Calculated properties

We ran PBEsol ΔSCF on r²SCAN+rVV10 geometries on a C atom (in a molecule with no bond to the surface; bonded to H, O and C) of intact adsorbed butanal on α-cristobalite SiO2(101) with 4.9 single silanols per nm² (coverage 0.61 per nm²) (remark: not checked against measurements; at best metastable, as a reacted form is lower; less sure, as electrons probably drifted into a level that the hole pulls down) and found that its core-level C 1s binding-energy shift (relative to C bonded to H, O and C in gaseous butanal) is 0.25 eV.
We ran r²SCAN on TiN in Fm-3m ([110] compression with full transverse and shear relaxation) and found that its true stress in compression at 12% strain is 73.9 GPa, its true stress in compression at 14% strain is 89.1 GPa, its true stress in compression at 16% strain is 103.2 GPa and its true stress in compression at 18% strain is 114.5 GPa.
When H_i in a melt-quenched a-InGaZnO4 model, dT/dt = -270 K/ps during the quench is calculated with HISS (remark: a learned potential made the glass; leaves out levels buried in the valence band), the inter-site standard deviation of the occupied Kohn-Sham eigenvalue of H, charge -1 is 0.24 eV.
When the transition state for O penetration into the Cu(111) surface (2.0 × 10¹⁴ O atoms/cm², between the preferred subsurface site in the top 2.15 Å and the preferred site 2.15–4.3 Å deep) is calculated with rev-vdW-DF2, the O vibrational frequency (lower of two transverse modes, frozen lattice) is 609 cm⁻¹ and the higher frequency of the two O modes orthogonal to the reaction coordinate in a rigid host is 617 cm⁻¹.
We ran HSE06 (relaxed in HSE06) on an interstitial O2 molecule in amorphous In-Ga-Zn oxide (In:Ga:Zn = 1:3:6) (at a site beside a void where it rests at charge 0 as a triplet O2 molecule, with O bonded to no metal, and O bonded to no metal) (remark: a learned potential made the glass; not checked against measurements, and a related check on crystals missed; one site in one model) and found that its transition level ε(0/2-) measured down from the CBM is 0.51 eV, its transition level ε(0/-) measured down from the CBM is 0.44 eV and its transition level ε(-/2-) measured down from the CBM is 0.59 eV.
We ran r²SCAN ΔSCF on r²SCAN+rVV10 geometries on an Al atom (bonded to 3 Cl, and to 2 Mo of the surface) of intact adsorbed AlCl3 on uncovered (110) face of molybdenum (surface coverage 0.89 nm⁻²) (remark: not checked against measurements; at best metastable, as a reacted form is lower) and found that its Al 2p3/2 CLS relative to Al coordinated to 3 Cl in an isolated AlCl3 molecule, with the pre-adsorption surface work function added is -4.28 eV, its initial-state Al 2p3/2 binding energy shift (vs. Al bound to 3 Cl in gaseous AlCl3, work function of the adsorbate-free surface added) is -1.19 eV and its screening contribution to the Al 2p3/2 binding energy shift with respect to Al bound to 3 Cl in gaseous AlCl3, with the work function of the adsorbate-free surface added is -3.09 eV.
We ran a collision-limit estimate on r²SCAN-D4//PBE0-D3(BJ) on the gas-phase reaction AlEt3(AsH3) → AlEt3 + AsH3 (remark: not checked against measurements; at the collision or kT/h limit) and found that its log10 of the upper limit to the high-pressure-limit rate constant (s⁻¹) at 200 °C is 13.0.
When the gas-phase dissociative electron attachment e⁻ + HfEt(NMe2)2 → Hf(NMe2)2 + C2H5⁻ is calculated with ωB97M-V//ωB97X-D3(BJ) (remark: not checked against measurements), the thermodynamic threshold energy at 0 K is 2.89 eV.
When the reaction Ru(tmm)(CO)3 → Ru(tmm)(CO)2* + CO (Ru(tmm)(CO)3 = tricarbonyl(trimethylenemethane)ruthenium) at a full inhibitor layer of trimethoxy(propyl)silane (bound by Si(nPr)(OMe)3 + H* → SiC5H13O2* + CH4O; 2.0 per nm²) on amorphous WO3 with 4.1 OH/nm² (model of the native oxide on W) (1.46 nm² surface unit cell) is calculated with rev-vdW-DF2//r²SCAN+rVV10 (remark: not checked against measurements; an unconfirmed saddle; one patch of a glass that a learned potential made), the apparent activation energy relative to the separated reactants is 1.79 eV, the energy barrier with respect to the adsorbed state is 2.28 eV and the ΔE_TS = E_TS(with inhibitor) − E_TS(without inhibitor), best site on each surface is 0.73 eV.
We ran r²SCAN on Y3Rh3Ga8 in Immm (r2SCAN structure, axes a < b < c) and found that its ballistic conductance per unit area across the (001) plane is 0.269 ×10¹⁵ S/m², its ballistic conductance per unit area across the (100) plane is 0.382 ×10¹⁵ S/m², its ballistic conductance per unit area across the (010) plane is 0.423 ×10¹⁵ S/m², its ballistic conductance per unit area across the (110) plane is 0.390 ×10¹⁵ S/m², its ballistic conductance per unit area across the (101) plane is 0.380 ×10¹⁵ S/m² and its ballistic conductance per unit area across the (011) plane is 0.382 ×10¹⁵ S/m².
We ran GGA-PBEsol on HfO2, tetragonal, S.G. P42/nmc, cation sites 3.12% Al and 3.12% V (zero external stress, random alloy modelled by one Hf30AlVO64 SQS) (remark: not checked against measurements; the tetragonal cell is distorted, and is tetragonal only on average) and found that its average high-frequency dielectric constant ε_∞ is 5.20.
When slip by 1/2[1-10] on (111) in Cu3Au in Pm-3m (between atomic planes 2.19 Å apart, under 2% compressive biaxial strain in the plane) is calculated with LDA on r²SCAN geometries (remark: not checked against measurements), the unstable stacking-fault energy, also relaxed sideways is 293 mJ/m².
We ran PBE0-D3(BJ) on the gas-phase reaction InMe2(OSiH3) → InMe(OSiH3) + Me and found that its In-L bond length in the reactant (L = leaving ligand, bound through C) is 2.136 Å, its total Mayer-Wiberg bond order to the leaving ligand is 0.86, its relaxed stretching force constant of the bond being broken is 198 N/m, its atoms-in-molecules (AIM) charge on the leaving ligand in the reactant is -0.34 e and its vertical electronic dissociation energy (unrelaxed fragments) is 300 kJ mol⁻¹.
We ran CCSD(T)//PBE0-D3(BJ) on the gas-phase reaction AlH2Me → AlHMe + H (remark: not checked against measurements) and found that its reaction enthalpy for bond cleavage at 298 K is 356.1 kJ mol⁻¹.
We ran HSE on wurtzite-structure AlN with 33.3% of its cation sites occupied by Y (unstressed single-domain crystal, disorder represented by a single Al32Y16N48 quasirandom cell) (remark: the same calculation in r2SCAN+rVV10 missed its lab check) and found that its piezoelectric charge constant d33 is 17.7 pm/V, its piezoelectric charge constant d31 is -7.6 pm/V, its piezoelectric charge constant d15 is -5.1 pm/V and its effective piezoelectric coefficient d33,f of a clamped film along c is 9.48 pm/V.
When an O vacancy near the interface of SiO2 on relaxed Si0.25Ge0.75(001) (0.1 Å into the Si0.25Ge0.75 from interface 1, total charge 0, reaction: Si-Si + H2O → Si-OH + H-Si) is calculated with RPBE (remark: one path at one site in one model; not checked against measurements), the E_IS relative to neutral site + H2O(g) is 0.57 eV, the transition-state energy, E_TS, with the bare neutral site and H2O in the gas phase as the energy zero is 2.53 eV and the relative energy of the final state (zero: separated neutral site and H2O gas molecule) is 1.01 eV.